DFT results

compound  symmetry  theory  result
CsCuTe  P213  a learned potential, on slabs that it relaxed and DFT didn't  weighted surface energy ⟨γ⟩ from the Wulff construction (slabs optimised with an ML potential, not with DFT) 0.27 J m-2; area fraction of the dominant facet family in the Wulff shape (MLIP-relaxed slabs, no DFT relaxation) 59 %; flatness of the Wulff construction from slabs optimized with a machine-learned interatomic potential and not with DFT 1; equilibrium crystal shape (ECS) elongation from MLFF-relaxed slabs without DFT relaxation 1; sphericity Ψ of the Wulff construction from slabs optimized with a machine-learned interatomic potential and not with DFT 0.95
PdPtHgPb  Cmcm, orthorhombic  r²SCAN  density 15.04 g cm⁻³; cohesive energy of the solid 3.47 eV/atom; DOS at the Fermi level 0.323 per eV per atom
Ba₅Pb₃  P6₃/mcm, hexagonal  r2SCAN+rVV10  magnetic moment 0.18 μB/atom
zinc silicon nitride  Pmc2₁, orthorhombic  HSE  average volume per atom 10.2 Å3/atom